First-principles data

Q: What does PET-OMAD-S (machine-learned potential) give for HfZrN2 (C2/m)?
A: The formation energy from the elements is -1.96 eV atom⁻¹.

Q: What does PBEsol give for monoclinic ScAl₃O₆ (Cm, No. 8)?
A: The formation energy from the elements is -3.11 eV atom⁻¹.

Task: estimate the MACE-MPA-0 (machine-learned potential) result for orthorhombic MgSnCdZnO₄ (Pmmm, No. 47).
Answer: formation energy from the elements -1.41 eV atom⁻¹

Q: What does MACE-MPA-0 (machine-learned potential) give for tetragonal CuSnO₂ (P4mm, No. 99) (remark: doubtful: it includes the strain energy of another functional's geometry)?
A: The formation energy from the elements is -0.95 eV atom⁻¹.

Task: estimate the PBEsol result for monoclinic ordered Cd₀.₈Zn₀.₂Se₀.₈S₀.₂ (Cm, No. 8).
Answer: formation energy from the elements -0.59 eV atom⁻¹

Task: estimate the MACE-MPA-0 (machine-learned potential) result for triclinic ordered Hf₀.₂₅Ti₀.₂₅Zr₀.₅O₂ (P1̄, No. 2).
Answer: formation energy from the elements -3.44 eV atom⁻¹

Task: estimate the PBEsol result for ilmenite potassium metaantimonate (remark: doubtful: it includes the strain energy of another functional's geometry).
Answer: formation energy from the elements -1.58 eV atom⁻¹

Q: What does PBEsol give for monoclinic RuNiGeSi (P2₁, No. 4)?
A: The formation energy from the elements is -0.48 eV atom⁻¹.

Task: estimate the PET-OMat-S (machine-learned potential) result for monoclinic Ga₃AsP₂ (Cc, No. 9).
Answer: formation energy from the elements -0.39 eV atom⁻¹

Task: estimate the PBEsol result for cubic Ru₂CoSn (Fm3̄m, No. 225).
Answer: formation energy from the elements 0.16 eV atom⁻¹

Q: What does PET-OMAD-S (machine-learned potential) give for orthorhombic Ti₃Mo₃Ga₄ (Amm2, No. 38)?
A: The formation energy from the elements is -0.32 eV atom⁻¹.

Q: What does SevenNet-0 (machine-learned potential) give for a sheet of Hf2Zr2S4TeSe3?
A: The formation energy from the elements is -1.38 eV atom⁻¹.

Task: estimate the PBE result for monoclinic ordered W₀.₅Mo₀.₅Si₂ (C2/m, No. 12).
Answer: formation energy from the elements -0.42 eV atom⁻¹

Q: What does PBEsol give for a freestanding sheet of Al₅GaTe₃Se₃?
A: The formation energy from the elements is -0.46 eV atom⁻¹.

Q: What does PBEsol give for orthorhombic GeZrO₄ (Cmmm, No. 65)?
A: The formation energy from the elements is -2.54 eV atom⁻¹.

Q: What does r2SCAN give for rock-salt scandium(III) nitride (remark: doubtful: it includes the strain energy of another functional's geometry)?
A: The formation energy from the elements is -2.21 eV atom⁻¹.
As measured, it has a formation enthalpy of -67.5 kcal/mol.

Q: What does PBEsol give for rhombohedral Ga₃BP₄ (R3m, No. 160) (remark: doubtful: it includes the strain energy of another functional's geometry)?
A: The formation energy from the elements is -0.23 eV atom⁻¹.

Task: estimate the PET-MAD-S 1.6+D3(BJ) (machine-learned potential) result for rock-salt AgCl (Fm-3m).
Answer: formation energy from the elements -0.66 eV atom⁻¹
Measurements on AgCl (Fm-3m) find a formation enthalpy of -127.07 kJ/mol (cerargyrite, 298 K).

Task: estimate the optB88-vdW result for trigonal Ga₂AlAs₂Sb (P3m1, No. 156) (remark: doubtful: it includes the strain energy of another functional's geometry).
Answer: formation energy from the elements -0.34 eV atom⁻¹

Q: What does SevenNet-l3i5 (machine-learned potential) give for trigonal ordered ZnS₀.₅Se₀.₅ (P3m1, No. 156)?
A: The formation energy from the elements is -0.75 eV atom⁻¹.

Task: estimate the PBEsol result for rhombohedral CuAgTi₃TeP₆O₂₄ (R3, No. 146).
Answer: formation energy from the elements -2.21 eV atom⁻¹

Q: What does PET-OMat-S (machine-learned potential) give for a freestanding sheet of 1T-niobium(IV) sulfide (1-layer) (remark: doubtful: it includes the strain energy of another functional's geometry)?
A: The formation energy from the elements is -0.98 eV atom⁻¹.

Q: What does PBE+D3(BJ) give for a freestanding sheet of Janus PtSSe (P3m1, No. 156) (1-layer)?
A: The formation energy from the elements is -0.25 eV atom⁻¹.

Q: What does PET-MAD-S 1.6 (machine-learned potential) give for tetragonal Nb₅Te₄ (I4/m, No. 87)?
A: The formation energy from the elements is -0.45 eV atom⁻¹.